Within r2SCAN, solute Ag atoms in Ni2Si (Pnma) (rich limits set by the pure elements or spontaneous vacancies, ignoring other compounds) (remark: this method missed its lab check) is found to have an activation energy for Ni-vacancy-mediated diffusion at equilibrium under Ni-rich conditions, referenced to the most stable site of 3.30 eV and an equilibrium Ea for Ni-vacancy-assisted diffusion from the ground-state site, Si-rich of 1.42 eV.
Dissolved Fe in Ni3Si (Pm-3m) (rich limits set by the pure elements or spontaneous vacancies, ignoring other compounds) was studied in optB86b-vdW on r2SCAN geometries (remark: the same calculation in r2SCAN missed its lab check; this route is in doubt), where its activation energy for Ni-vacancy-mediated diffusion at equilibrium under Ni-rich conditions, referenced to the most stable site equals 3.02 eV and its equilibrium Ea for Ni-vacancy-assisted diffusion from the ground-state site, Si-rich equals 1.93 eV.
Solute K atoms in AlNi (Pm-3m) (rich limits set by the pure elements or spontaneous vacancies, ignoring other compounds) was studied in optB86b-vdW on r2SCAN geometries (remark: the same calculation in r2SCAN missed its lab check; may not be converged with the cell's size; this route is in doubt), where its activation energy for Ni-vacancy-mediated diffusion at equilibrium under Ni-rich conditions, referenced to the most stable site equals 5.38 eV and its equilibrium Ea for Ni-vacancy-assisted diffusion from the ground-state site, Al-rich equals 2.31 eV.
Within PBEsol on r2SCAN geometries, solute Hf atoms in NiSi (Pnma) (rich limits set by the pure elements or spontaneous vacancies, ignoring other compounds) (remark: the same calculation in r2SCAN missed its lab check; this route is in doubt) is found to have an activation energy for Ni-vacancy-mediated diffusion at equilibrium under Ni-rich conditions, referenced to the most stable site of 6.11 eV and an equilibrium Ea for Ni-vacancy-assisted diffusion from the ground-state site, Si-rich of 2.56 eV.